Relaxed structures from a DFT study of interstitial Cu at the P core of the 90° Shockley partial in InP (F-43m)

They can include metastable forms and reference structures, such as a clean host or a free molecule. Learned potentials proposed many of the starting structures, and made any amorphous part.

The defect in the dipole's cell (CuIn288P288, charge -1), relaxed in r2SCAN:
577
Lattice="20.4103 -20.5032 0.021 22.9027 20.5032 -0.0398 0 0 16.707" pbc="T T T"
P 21.226 -17.524 0.021
In 23.62 -16.665 0.017
P 16.29 -14.089 0.022
In 18.707 -13.24 0.016
P 11.416 -10.687 0.027
P 18.677 -10.678 0.007
In 8.956 -6.373 0.02
P 8.857 -3.818 0.02
In 3.97 -2.983 0.015
P 39.643 -0.427 0.02
In 1.124 0.425 0.018
In 8.193 0.402 0.038
P 29.33 2.982 -0.004
P 36.879 2.974 0.019
In 39.299 3.85 -0.005
In 24.487 3.867 -0.014
P 31.893 6.265 0.029
P 17.449 6.444 -0.011
P 24.604 6.423 -0.015
In 34.303 7.224 0.003
In 19.836 7.292 -0.018
In 27.023 7.274 -0.015
P 19.844 9.843 -0.01
P 27.058 9.832 -0.012
In 15.045 10.634 0.009
In 22.24 10.701 -0.017
In 29.485 10.67 0.005
P 15 13.179 0.049
P 29.448 13.235 -0.011
P 22.185 13.257 -0.016
In 17.363 14.092 0.01
In 24.59 14.107 -0.019
P 24.461 16.662 -0.027
In 19.603 17.528 0.001
P 37.642 -3.854 0.057
In 33.071 -3.177 0.104
P 3.548 -0.444 0.076
In 37.186 0.412 0.079
In 31.897 3.64 0.082
P 32.97 -0.671 0.188
In 28.598 0.541 0.209
In 14.542 0.593 0.188
In 12.057 0.594 1.464
P 12.753 -3.724 1.929
P 30.192 -0.538 1.925
In 12.674 -6.303 2.032
In 29.576 -3.016 2.006
P 11.432 3.038 2.011
In 6.764 3.893 2.034
In 13.794 3.94 2.039
In 9.074 7.277 2.021
P 17.637 -17.499 2.116
In 20.044 -16.648 2.111
P 19.923 -14.092 2.101
P 27.091 -14.064 2.063
In 15.06 -13.24 2.112
In 22.328 -13.244 2.094
P 15.049 -10.667 2.1
P 22.287 -10.687 2.087
P 29.457 -10.686 2.061
In 31.871 -9.904 2.069
In 10.221 -9.772 2.119
In 17.475 -9.815 2.098
In 24.685 -9.829 2.082
P 31.854 -7.373 2.06
P 17.517 -7.251 2.099
P 24.709 -7.276 2.074
P 10.235 -7.184 2.106
In 19.943 -6.405 2.088
In 27.113 -6.445 2.065
P 27.198 -3.893 2.057
P 5.23 -3.821 2.114
P 20.083 -3.846 2.092
In 22.505 -2.977 2.078
In 7.652 -2.918 2.146
In 15.277 -2.932 2.054
P 15.9 -0.446 2.108
P 22.837 -0.426 2.086
In 4.796 0.428 2.141
In 18.268 0.426 2.096
In 25.235 0.467 2.089
In 40.879 0.452 2.066
P 4.401 2.974 2.079
P 18.51 2.981 2.072
P 25.696 3.003 2.071
In 35.626 3.787 2.121
In 20.899 3.859 2.075
In 28.148 3.895 2.093
P 21.009 6.417 2.072
P 28.24 6.443 2.084
P 35.544 6.367 2.088
P 13.849 6.473 2.068
In 30.706 7.204 2.114
In 16.252 7.267 2.077
In 23.409 7.288 2.074
P 16.252 9.811 2.089
P 23.441 9.846 2.074
P 30.719 9.795 2.09
In 18.637 10.68 2.077
In 25.851 10.703 2.076
P 18.584 13.232 2.078
P 25.816 13.263 2.073
In 20.97 14.099 2.073
In 28.235 14.122 2.078
P 20.84 16.652 2.065
In 23.228 17.513 2.06
P 22.87 20.06 2.062
In 34.219 -6.482 2.164
In 36.461 -2.949 2.151
P 35.97 -0.428 2.199
P 33.184 2.862 2.206
P 34.145 -3.94 2.264
P 7.249 -0.379 2.256
In 33.324 0.293 2.491
P 12.321 -0.423 3.853
In 28.879 0.433 3.89
In 30.665 -6.586 4.145
P 30.632 -4.071 4.076
In 26.09 -2.979 4.14
In 11.646 -2.887 4.089
P 26.469 -0.434 4.117
In 37.344 0.462 4.113
P 14.929 2.969 4.111
P 29.38 2.952 4.143
P 7.883 3.103 4.145
In 10.274 3.938 4.111
P 10.266 6.479 4.112
P 21.239 -17.516 4.199
In 23.638 -16.661 4.193
P 16.308 -14.074 4.196
P 23.518 -14.106 4.183
In 25.912 -13.252 4.169
In 18.723 -13.23 4.191
P 11.425 -10.68 4.203
P 18.691 -10.672 4.182
P 25.862 -10.7 4.166
In 28.26 -9.875 4.154
In 13.838 -9.768 4.181
In 21.103 -9.823 4.176
P 21.144 -7.266 4.171
P 28.254 -7.336 4.154
P 13.86 -7.184 4.156
In 16.31 -6.367 4.184
In 23.549 -6.4 4.163
In 9.035 -6.241 4.197
P 37.709 -3.875 4.178
P 16.423 -3.804 4.189
P 23.685 -3.844 4.158
P 9.07 -3.635 4.204
In 3.947 -2.992 4.193
In 18.887 -2.968 4.177
P 3.556 -0.448 4.186
P 19.316 -0.433 4.241
P 39.754 -0.422 4.167
In 1.152 0.435 4.172
In 14.717 0.397 4.188
In 21.727 0.45 4.206
P 22.079 2.997 4.163
P 36.922 3.002 4.197
In 17.316 3.83 4.152
In 24.496 3.877 4.156
In 39.333 3.872 4.17
P 31.906 6.292 4.217
P 17.417 6.388 4.161
P 24.615 6.437 4.161
In 34.318 7.234 4.178
In 12.664 7.288 4.155
In 19.808 7.259 4.159
In 27.033 7.306 4.172
P 12.652 9.825 4.155
P 19.832 9.815 4.159
P 27.082 9.868 4.166
In 15.054 10.637 4.176
In 22.227 10.685 4.163
In 29.515 10.721 4.166
P 15.027 13.177 4.202
P 22.178 13.241 4.16
P 29.517 13.305 4.159
In 17.394 14.078 4.167
In 24.58 14.097 4.16
P 24.446 16.651 4.153
In 19.657 17.528 4.157
In 31.907 3.683 4.272
In 32.931 -3.143 4.373
In 8.369 0.586 4.384
P 32.389 -0.647 4.978
In 10.852 0.586 5.654
P 30.281 -0.595 5.794
P 29.46 -10.678 6.247
In 27.129 -6.428 6.24
P 27.229 -3.871 6.228
P 20.104 -3.846 6.249
In 29.633 -3.084 6.151
In 22.526 -2.971 6.246
P 36.251 -0.475 6.19
P 22.948 -0.432 6.25
In 25.36 0.463 6.221
In 40.926 0.454 6.245
P 11.439 3.035 6.174
P 18.485 2.979 6.248
P 25.7 3.008 6.236
In 28.149 3.85 6.21
In 13.829 3.855 6.214
In 20.888 3.852 6.247
P 13.845 6.41 6.223
P 21.001 6.412 6.249
P 28.243 6.413 6.246
In 16.237 7.249 6.246
In 9.077 7.279 6.213
In 23.404 7.277 6.248
In 18.639 10.662 6.247
P 18.597 13.212 6.244
P 25.806 13.249 6.249
In 28.224 14.1 6.242
P 20.856 16.651 6.244
In 23.243 17.521 6.248
P 22.931 20.076 6.249
P 17.639 -17.502 6.303
In 20.048 -16.648 6.294
P 19.925 -14.09 6.282
P 27.093 -14.065 6.272
In 15.083 -13.218 6.281
In 22.332 -13.241 6.273
P 15.06 -10.651 6.264
P 22.294 -10.682 6.266
In 31.864 -9.868 6.264
In 10.221 -9.768 6.286
In 17.486 -9.811 6.268
In 24.693 -9.818 6.251
P 17.533 -7.252 6.257
P 24.724 -7.263 6.25
P 31.857 -7.329 6.259
P 10.233 -7.181 6.284
In 34.253 -6.52 6.317
In 19.956 -6.401 6.257
In 12.672 -6.301 6.268
P 5.21 -3.85 6.271
P 12.74 -3.717 6.272
In 36.539 -3.027 6.262
In 7.619 -2.925 6.27
In 15.244 -2.914 6.301
P 7.003 -0.437 6.318
In 4.638 0.424 6.309
In 18.101 0.436 6.319
P 4.391 2.983 6.269
In 35.675 3.842 6.293
In 6.765 3.887 6.261
P 35.57 6.406 6.269
In 30.685 7.241 6.27
P 16.25 9.797 6.256
P 23.436 9.836 6.251
P 30.711 9.822 6.259
In 25.847 10.691 6.255
In 20.98 14.096 6.251
P 34.216 -3.98 6.381
P 15.647 -0.377 6.418
P 33.258 2.905 6.393
In 33.923 0.421 6.733
P 10.576 -0.44 8.029
In 29.14 0.433 8.081
P 26.645 -0.426 8.226
In 25.909 -13.195 8.345
P 25.885 -10.646 8.342
In 28.289 -9.81 8.331
P 21.145 -7.258 8.349
P 28.314 -7.255 8.332
P 13.898 -7.228 8.331
In 23.556 -6.393 8.339
In 30.715 -6.417 8.332
P 37.715 -3.926 8.341
P 16.487 -3.841 8.343
P 23.706 -3.832 8.329
P 30.793 -3.848 8.294
In 18.932 -2.982 8.345
In 26.118 -2.956 8.307
In 11.27 -2.907 8.263
P 19.373 -0.448 8.339
P 39.789 -0.447 8.339
In 21.782 0.446 8.327
In 37.394 0.397 8.26
P 7.939 2.978 8.326
P 22.079 2.997 8.334
P 29.407 2.975 8.274
P 15.007 3.103 8.327
In 10.299 3.892 8.272
In 17.378 3.907 8.337
In 24.5 3.865 8.326
P 10.262 6.438 8.293
P 17.446 6.448 8.337
P 24.607 6.422 8.338
In 12.664 7.245 8.308
In 19.834 7.295 8.338
In 27.032 7.261 8.341
P 12.657 9.784 8.311
P 19.843 9.844 8.343
P 27.058 9.824 8.344
In 15.054 10.613 8.348
In 22.24 10.7 8.341
In 29.481 10.674 8.35
P 29.444 13.239 8.34
P 22.19 13.254 8.343
In 17.404 14.032 8.335
In 24.594 14.106 8.342
P 24.47 16.659 8.337
In 19.658 17.499 8.337
P 21.241 -17.517 8.385
In 23.633 -16.653 8.377
P 16.293 -14.084 8.376
P 23.527 -14.093 8.363
In 18.713 -13.233 8.37
P 11.423 -10.666 8.38
P 18.685 -10.671 8.361
In 13.848 -9.798 8.359
In 21.1 -9.819 8.353
In 8.953 -6.369 8.374
In 16.338 -6.394 8.35
P 8.853 -3.815 8.376
In 3.979 -2.986 8.376
P 3.577 -0.445 8.445
In 1.166 0.435 8.404
In 8.188 0.402 8.394
P 36.904 2.937 8.373
In 31.891 3.776 8.404
In 39.312 3.859 8.354
P 31.895 6.357 8.367
In 34.318 7.252 8.352
P 15.025 13.155 8.38
In 33.212 -3.106 8.542
In 14.535 0.594 8.546
P 33.976 -0.644 9.163
In 12.051 0.594 9.818
P 35.994 -0.632 10.15
P 12.754 -3.721 10.282
P 30.004 -0.477 10.276
In 25.431 0.443 10.341
P 27.091 -14.061 10.418
In 22.33 -13.237 10.448
P 22.294 -10.68 10.439
P 29.452 -10.682 10.416
In 31.865 -9.909 10.411
In 24.694 -9.816 10.433
P 31.849 -7.375 10.398
P 24.728 -7.26 10.425
In 19.95 -6.401 10.438
In 27.13 -6.411 10.416
In 12.675 -6.299 10.386
P 27.235 -3.852 10.401
P 20.108 -3.84 10.44
In 36.54 -3.14 10.444
In 22.536 -2.962 10.416
In 29.639 -3.027 10.386
In 15.279 -2.929 10.407
P 22.973 -0.423 10.405
In 18.272 0.431 10.444
In 40.886 0.453 10.442
P 4.404 2.975 10.44
P 11.429 3.037 10.364
P 18.511 2.987 10.423
P 25.721 2.993 10.402
In 35.552 3.714 10.437
In 28.181 3.811 10.402
In 6.765 3.895 10.39
In 13.792 3.938 10.391
In 20.902 3.866 10.424
P 35.516 6.316 10.429
P 21.008 6.423 10.429
P 28.254 6.383 10.42
P 13.849 6.47 10.417
In 9.072 7.28 10.374
In 16.253 7.259 10.428
In 23.411 7.286 10.427
P 16.255 9.8 10.437
P 23.439 9.845 10.433
P 30.712 9.817 10.441
In 18.639 10.671 10.436
In 25.854 10.696 10.434
P 18.588 13.221 10.441
P 25.815 13.257 10.435
In 20.975 14.09 10.434
In 28.234 14.116 10.437
P 20.847 16.644 10.431
In 23.234 17.511 10.423
P 22.874 20.059 10.43
P 17.641 -17.503 10.474
In 20.049 -16.644 10.471
P 19.924 -14.09 10.456
In 15.036 -13.267 10.463
P 15.043 -10.686 10.452
In 10.221 -9.765 10.472
In 17.47 -9.823 10.451
P 17.523 -7.255 10.451
P 10.235 -7.178 10.46
In 34.243 -6.589 10.513
P 5.229 -3.825 10.478
In 7.65 -2.92 10.505
P 15.903 -0.442 10.46
In 4.8 0.429 10.515
P 33.036 2.883 10.54
In 30.687 7.236 10.461
P 34.209 -4.063 10.633
P 7.251 -0.381 10.618
In 32.344 0.401 10.801
P 12.321 -0.423 12.206
P 30.656 -4.098 12.439
In 11.646 -2.887 12.443
P 39.598 -0.437 12.447
In 28.902 0.426 12.413
In 37.129 0.423 12.418
In 23.637 -16.663 12.55
P 16.282 -14.104 12.547
P 23.513 -14.108 12.536
In 25.908 -13.253 12.524
In 18.702 -13.248 12.542
P 18.682 -10.687 12.534
P 25.856 -10.701 12.519
In 28.253 -9.873 12.51
In 13.838 -9.769 12.53
In 21.095 -9.831 12.527
P 21.144 -7.271 12.521
P 28.245 -7.332 12.507
P 13.863 -7.184 12.506
In 30.665 -6.613 12.496
In 16.312 -6.366 12.533
In 23.549 -6.401 12.512
P 16.43 -3.803 12.537
P 23.694 -3.843 12.504
In 18.896 -2.965 12.517
In 26.102 -2.982 12.496
P 26.493 -0.434 12.492
In 14.717 0.399 12.538
In 21.77 0.442 12.498
P 14.929 2.971 12.464
P 22.089 2.992 12.503
P 29.367 2.957 12.526
P 36.854 2.968 12.515
P 7.884 3.099 12.498
In 17.317 3.833 12.504
In 39.292 3.837 12.508
In 10.273 3.933 12.464
In 24.508 3.866 12.487
P 17.415 6.391 12.518
P 24.623 6.425 12.507
P 10.264 6.473 12.462
In 34.318 7.234 12.521
In 12.661 7.279 12.505
In 19.805 7.264 12.518
In 27.05 7.273 12.508
P 12.649 9.814 12.497
P 19.825 9.822 12.528
P 27.087 9.843 12.515
In 15.06 10.595 12.534
In 22.223 10.686 12.522
In 29.513 10.715 12.53
P 22.17 13.243 12.528
P 29.517 13.3 12.518
In 17.391 14.055 12.534
In 24.575 14.096 12.52
P 24.436 16.651 12.521
In 19.638 17.523 12.507
P 21.238 -17.52 12.558
P 11.426 -10.68 12.551
In 9.034 -6.244 12.553
P 37.698 -3.894 12.568
P 9.071 -3.638 12.56
In 3.94 -2.994 12.555
P 3.537 -0.451 12.551
P 19.346 -0.432 12.57
In 1.127 0.429 12.553
In 31.863 3.777 12.626
P 31.887 6.354 12.571
P 15.037 13.126 12.567
In 32.976 -3.194 12.678
In 8.373 0.583 12.743
P 32.364 -0.713 13.132
In 10.856 0.586 14.01
P 30.39 -0.655 14.212
In 29.639 -3.126 14.522
In 25.289 0.487 14.535
P 11.442 3.035 14.527
P 17.605 -17.515 14.642
In 20.023 -16.665 14.639
P 19.909 -14.105 14.632
P 27.087 -14.074 14.624
In 22.316 -13.252 14.624
In 15.076 -13.226 14.637
P 15.055 -10.658 14.615
P 22.282 -10.692 14.618
P 29.451 -10.696 14.596
In 31.859 -9.9 14.611
In 10.222 -9.777 14.641
In 17.481 -9.817 14.62
In 24.681 -9.825 14.604
P 31.841 -7.369 14.609
P 17.528 -7.258 14.607
P 24.711 -7.269 14.603
P 10.235 -7.189 14.637
In 19.951 -6.408 14.606
In 27.115 -6.429 14.597
In 12.673 -6.304 14.619
P 5.21 -3.853 14.627
P 20.094 -3.852 14.596
P 27.216 -3.867 14.593
P 12.743 -3.72 14.623
In 22.516 -2.983 14.587
In 36.488 -3.033 14.644
In 7.619 -2.927 14.625
In 15.247 -2.914 14.648
P 36.208 -0.479 14.585
P 22.905 -0.439 14.587
In 18.112 0.433 14.649
In 40.762 0.426 14.591
P 4.391 2.977 14.622
P 18.488 2.977 14.597
P 25.681 3.015 14.595
In 20.893 3.845 14.589
In 28.131 3.847 14.594
In 35.634 3.84 14.641
In 6.764 3.881 14.614
In 13.831 3.857 14.568
P 13.844 6.412 14.578
P 21.004 6.406 14.6
P 28.241 6.408 14.609
P 35.561 6.403 14.614
In 16.238 7.248 14.609
In 9.072 7.265 14.563
In 23.409 7.27 14.595
P 16.247 9.795 14.631
P 23.438 9.83 14.603
P 30.712 9.813 14.625
In 18.629 10.678 14.616
In 25.85 10.683 14.6
P 18.574 13.234 14.634
P 25.807 13.242 14.6
In 20.959 14.11 14.612
In 28.224 14.096 14.599
P 20.817 16.669 14.615
In 23.21 17.528 14.605
P 22.817 20.076 14.591
In 34.237 -6.563 14.662
P 34.19 -4.037 14.715
P 7.002 -0.439 14.673
In 4.636 0.42 14.663
P 33.221 2.921 14.685
In 30.685 7.23 14.662
P 15.654 -0.377 14.763
In 33.852 0.427 14.835
Cu 30.835 -0.471 16.375
P 10.581 -0.441 16.383
In 11.274 -2.909 16.615
In 10.301 3.891 16.626
P 10.262 6.437 16.646
P 23.511 -14.108 16.713
In 25.893 -13.219 16.696
P 25.858 -10.675 16.694
In 28.261 -9.861 16.682
In 13.841 -9.809 16.71
In 21.091 -9.829 16.707
P 21.127 -7.27 16.703
P 28.259 -7.32 16.683
P 13.892 -7.237 16.683
In 30.659 -6.529 16.691
In 16.332 -6.4 16.701
In 23.534 -6.413 16.694
P 30.688 -4.007 16.66
P 23.655 -3.853 16.688
P 16.479 -3.846 16.694
In 18.923 -2.989 16.694
In 26.066 -3.015 16.684
P 19.347 -0.455 16.686
P 26.321 -0.446 16.662
In 21.744 0.448 16.667
P 7.942 2.977 16.679
P 22.07 2.993 16.686
P 15.009 3.104 16.68
In 17.383 3.902 16.691
In 12.664 7.246 16.665
P 12.655 9.785 16.67
